Computed values

Formula & Functional & Remark & Surface energy γ [J m-2] \\
\hline
cubic BP (311) & r2SCAN meta-GGA & may be polar & 2.20 \\